First-principles data

Crystal; Symmetry; Case; Theory; Outward displacement from the bulk site (normal to the vicinal surface) [Å]; Mean change in its bond lengths from the bulk [%]
RuAl; Pm-3m; step along [001] on the (110) surface, unreconstructed, one layer high, from the vicinal (320) surface with terraces 10.5 Å wide, lowest-energy edge termination in PBEsol at midway chemical potentials, whose least coordinated atom is Al with 8 neighbours, with 0.5 more Al atoms per period than the crystal and its terraces would have, for the Al atom with 11 neighbours within 3.09 Å; GGA-PBEsol; -0.01; 0.0